Computed values

a-La0.8Al0.2O1.29N0.14 on top of Si3Ge / r²SCAN (remark: a learned potential made the glass; this method failed its lab check) / mass density of the insulator: 5.644 g/cm^3 / high-frequency dielectric constant of the insulator: 4.203
TiSi(001)/Si(111) interface with Al substituted for Si, 1.95 x 10^14 cm^-2 / HSE (remark: a nearly equal site gives another shift; the contact is strongly strained; an idealized interface; the same calculation in r2SCAN failed its lab check) / energy change on moving the impurity from bulk silicon to the interface: -1.12 eV / energy of segregation to the interface from within TiSi: -0.58 eV / partition energy ΔE_part (TiSi − Si): -0.54 eV
a-Ba0.5Ta0.5O1.27N0.32 on top of 4H-SiC / dielectric-dependent PBE0 (remark: a learned potential made the glass) / computed Eg,ins: 5.071 eV
cubic LiCl(100) contacted by tetragonal TiH2(101) / r²SCAN+rVV10 with HSE06 band edges (remark: this method failed a lab check: a barrier's change between two metals on one substrate) / Schottky barrier height for electrons: 3.69 eV / Schottky barrier height for holes: 4.20 eV
largely disordered Au3Lu gate on a-HfO2, with 4.5 interfacial O atoms per nm² / r²SCAN with HSE06 band edges (remark: a learned potential made the glass; doubtful) / Schottky barrier height for holes: 3.367 eV
monoclinic HgCdO2(100) contacted by hexagonal TaSi2(10-10) / r²SCAN+rVV10 with HSE06 band edges (remark: this method failed a lab check: a barrier's change between two metals on one substrate) / Schottky barrier height for electrons: -0.12 eV / Schottky barrier height for holes: 1.97 eV
stannite Ag2ZnSnS4(001) on tetragonal Si3Ge(110) [diamond structure (100)] / r²SCAN+rVV10 / shortest distance across the interface: 2.16 Å / interfacial dipole energy: -0.29 eV
monoclinic CuAl(001) on cubic SrF2(111) / r²SCAN+rVV10 / shortest distance across the interface: 1.83 Å / interfacial dipole energy: 1.93 eV
orthorhombic Ge2ON2(110) on rhombohedral AgScO2(0001) / r²SCAN+rVV10 / work per unit area to separate the interface into two free surfaces: 1.31 J/m² / shortest distance across the interface: 1.79 Å / interfacial dipole energy: 1.77 eV
Aea2 Si2CN4(100) on P63/mmc Ru(0001) / r²SCAN+rVV10 (remark: this method missed its lab check) / static relative permittivity of the film normal to the interface: 5.12
crystalline TiAlN2 on amorphous Al2O3 with 7 O/nm² between them / r²SCAN (remark: a learned potential made the glass) / separated-electrode WF: 5.914 eV
CdTe(110)/Tm interface / r²SCAN / interface energy: -1.93 J/m²
cubic BeS(110)/cubic TlBr(110) heterostructure / r²SCAN+rVV10 with HSE06 band edges / Ev(film) - Ev(substrate): -0.16 eV / Ec(film) - Ec(substrate): 2.07 eV
P4/mmm TiAlN2(001) [rock salt (100)] on P-4m2 CdZnTe2(001) [zincblende (100)] / r²SCAN+rVV10 with HSE06 band edges (remark: this method failed a lab check: a barrier's change between two metals on one substrate) / Schottky barrier height for electrons: 0.33 eV / Schottky barrier height for holes: 1.19 eV
rock-salt LaBi(100) on cubic NdSe(100) / r²SCAN+rVV10 / work per unit area to separate the interface into two free surfaces: 0.79 J/m² / shortest distance across the interface: 3.22 Å / work function of the film minus that of the substrate: 1.35 eV
MgS0.3125Te0.6875/CdSe0.6875Te0.3125 on MgS0.3125Te0.6875(001) / HSE06 + spin-orbit coupling / Ec(second layer) - Ec(first layer): -1.361 eV / Ev(first layer) - Ev(second layer): -0.253 eV / computed Eg(first layer): 2.741 eV / computed Eg(second layer): 1.127 eV